Calculated properties

## gas-phase electron-impact dissociative ionization e + YI<sub>2</sub>(OH) → YI<sub>2</sub>⁺ + OH + 2e
ωB97M-V//ωB97X-D3(BJ) results
remark: not checked against measurements
E<sub>th</sub> (thermochemical, 0 K): 12.16 eV

## tetragonal Mg-Al compound MgAl<sub>2</sub> (I4<sub>1</sub>/amd, tetragonal), single-crystalline, (110) top surface, in-plane current with I ⟂ [1-10], specularity parameter p = 0 at all surfaces
r2SCAN + a Boltzmann size-effect model results
remark: not checked against measurements; its bulk resistivity comes from a calculation that missed its lab check
295 K resistivity of a square nanowire, 5 nm × 5 nm cross-section: 25.1 μΩ cm
295 K resistivity of a square nanowire, 10 nm × 10 nm cross-section: 15.6 μΩ cm
295 K resistivity of a square nanowire, 20 nm × 20 nm cross-section: 10.8 μΩ cm

## gaseous GeEt3Cl, name: chlorotriethylgermane
ωB97X-D3(BJ) results
stockholder (Hirshfeld) charge on Ge: 0.41 e
charge per ethyl group (Hirshfeld): -0.06 e
stockholder (Hirshfeld) charge on Cl: -0.22 e

## amorphous InGaZnO4 (cooled at 270 K/ps), metal with a share of the trapped electrons at an O vacancy (charge 0)
HSE06 on r2SCAN geometries results
remark: such values missed their lab check, which had only other elements; a learned potential made the glass; some sites aren't minima in HSE06; some sites include a lasting rearrangement of the glass
average absolute ¹¹⁵In quadrupole coupling constant C_Q for the 7 sites where In is bonded to 5 O: 246 MHz

## reaction Ru(C6H6)(chd)(g) + 1/2 Si2H6(g) → RuSi(s) + 2 C6H6(g) + 5/2 H2(g), chd: 1,3-cyclohexadiene
ωB97M-V with measured sublimation enthalpies and rev-vdW-DF2's formation energy of the solid results
remark: this method missed its lab check
enthalpy change of the reaction at 298 K: -2.88 eV

## gas-phase ion-pair formation e⁻ + Sc(SiMe3)Cl2 → ScCl2⁻ + SiMe3⁺ + e⁻
r2SCAN-D4//ωB97X-D3(BJ) results
remark: not checked against measurements
E<sub>th</sub> (thermochemical, 0 K): 7.03 eV

## gas-phase reaction BH2(NH2) → BH + NH3
PBE0-D3(BJ) results
remark: not checked against measurements
molar enthalpy of reaction, Δ_rH_m, at 298 K: 513.0 kJ/mol
reaction entropy at 298 K and 1 bar: 136 J/(mol K)

## CHCHCHC + O → CCHCHC + OH reaction with all species adsorbed on Mo(110)
rev-vdW-DF2 results
remark: this method missed its lab check
activation barrier with respect to the separately adsorbed reactants: 1.34 eV

## gaseous Mo(CO)2(PH3)⁺, doublet, cation of: dicarbonyl(phosphine)molybdenum
ωB97M-V//ωB97X-D3(BJ) results
remark: a ground state's spin is unsure
quartet–doublet electronic energy gap (E<sub>Q</sub> − E<sub>D</sub>): 0.11 eV

## one Pb atom on free-standing monolayer h-BN with a divacancy, at the transition state for passing through
r2SCAN+rVV10 results
out-of-plane distance from the center plane of the sheet: 0.00 Å
electrons lost by Pb according to Bader charge analysis: 0.88 e
Hirshfeld spin population of Pb, N↑ − N↓: 0.00 μB
net spin moment: 0 μB
distance of closest approach between Pb and N atoms: 2.08 Å
distance of closest approach between Pb and B atoms: 2.17 Å

## amorphous SiO<sub>2</sub> film surface with an areal OH density of 4.1/nm², reaction C6H4N3* + H2O → benzotriazole + OH* at a full inhibitor layer of benzotriazole (bound by benzotriazole + OH* → C6H4N3* + H2O; 2.1 per nm²), 1.45 nm² supercell, gas pressure 10 Pa
transition-state theory on HSE06-D3(BJ)//r2SCAN+rVV10 results
remark: r2SCAN+rVV10 missed its lab check on layers' densities and losses; one patch of a glass that a learned potential made; the slab has a lower form
Arrhenius activation energy for desorption of the gaseous product at 250 °C: 0.70 eV
log10 of the desorption rate constant of the gaseous product in s⁻¹ at 250 °C: 10.2

## O-site F dopant in amorphous InGaZnO (In/Ga/Zn = 3/2/1), E<sub>F</sub> at the CBM, chemical potentials referenced to ½F<sub>2</sub> and ½O<sub>2</sub>
r2SCAN results
remark: a learned potential made the glass; not checked against measurements; some of its traps are shallow in r2SCAN, and may ionise in a larger cell
formation energy spread (1σ) over sites at charge -1: 0.59 eV

## gaseous Ru(NMe2)⁻, triplet, anion of: (dimethylamido)ruthenium
ωB97M-V//ωB97X-D3(BJ) results
remark: the singlet is spin-contaminated, so the true gap is probably about twice this; spin-contaminated
ΔE<sub>elec</sub>(singlet − triplet): 0.45 eV

## 2H-WS<sub>2</sub> (P6<sub>3</sub>/mmc, hexagonal), manganese-for-tungsten substitution (Mn<sub>W</sub>)
HSE06 results
remark: this charge state isn't settled
Mn–S nearest-neighbour bond length for charge +1: 2.32 Å
off-centre displacement of the Mn atom at charge +1: 0.01 Å
Mn–S nearest-neighbour bond length for charge 0: 2.28 Å
off-centre displacement of the Mn atom at charge 0: 0.10 Å
Mn–S nearest-neighbour bond length for charge -1: 2.46 Å
off-centre displacement of the Mn atom at charge -1: 0.01 Å

## gas-phase ion-pair dissociation e⁻ + SnBr<sub>2</sub> → SnBr⁺ + Br⁻ + e⁻
PBE0-D3(BJ)//ωB97X-D3(BJ) results
remark: not checked against measurements
E<sub>th</sub> (thermochemical, 0 K): 7.22 eV

## interstitial H in amorphous In-Ga-O with an In/Ga atomic ratio of 2/1, sample #7, 180 atoms
HSE06 results
remark: a learned potential made the glass; the activation energy is too high, to judge by measurements
long-range migration enthalpy E<sub>m</sub> from the ground-state site, q = +1: 1.49 eV